Simulation summary

BaScIr in P4/nmm
functional: r2SCAN
rigidity modulus: 16 GPa
elastic modulus (E): 38 GPa

Ba3(P2S6)S in P63
functional: r2SCAN+rVV10
rigidity modulus: 9 GPa
elastic modulus (E): 24 GPa

NaMo$_3$Se$_3$ in P6$_3$/m
functional: r2SCAN+rVV10
rigidity modulus: 24 GPa
elastic modulus (E): 62 GPa

Ba7AgAl17Se32 in P1
functional: r2SCAN
rigidity modulus: 17 GPa
elastic modulus (E): 43 GPa

Ta6Ru6AsTe23 in Cm
functional: r2SCAN
rigidity modulus: 16 GPa
elastic modulus (E): 41 GPa

Ta$_3$B$_2$C$_2$ in P6$_3$/mmc
functional: r2SCAN
rigidity modulus: 199 GPa
elastic modulus (E): 496 GPa

Ruddlesden–Popper Sr$_4$V$_3$O$_{10}$
functional: r2SCAN
rigidity modulus: 97 GPa
elastic modulus (E): 244 GPa

BaLa$_{11}$ in P$\bar{3}$m1
functional: PBEsol
rigidity modulus: 18 GPa
elastic modulus (E): 43 GPa

Ir$_5$B$_2$P in I4/mcm
functional: r2SCAN
rigidity modulus: 133 GPa
elastic modulus (E): 348 GPa

Li$_6$SrMg$_4$Si$_2$Te$_2$Se$_2$ in R$\bar{3}$m
functional: r2SCAN
rigidity modulus: 30 GPa
elastic modulus (E): 73 GPa

TaGa$_2$Al in I$\bar{4}$m2
functional: r2SCAN
rigidity modulus: 105 GPa
elastic modulus (E): 254 GPa

Ta$_5$Sb$_4$ in I4/m
functional: r2SCAN
rigidity modulus: 58 GPa
elastic modulus (E): 148 GPa

Bi$_3$Ga$_5$O$_{12}$ in Ia$\bar{3}$d
functional: r2SCAN
rigidity modulus: 72 GPa
elastic modulus (E): 188 GPa

Mg$_9$Sb$_2$AsN$_3$ in Cmmm
functional: r2SCAN+rVV10
rigidity modulus: 73 GPa
elastic modulus (E): 172 GPa

Na$_6$Bi$_2$O in C2/c
functional: r2SCAN+rVV10
rigidity modulus: 13 GPa
elastic modulus (E): 33 GPa

Pd2SbAs2P in P21
functional: r2SCAN
rigidity modulus: 56 GPa
elastic modulus (E): 146 GPa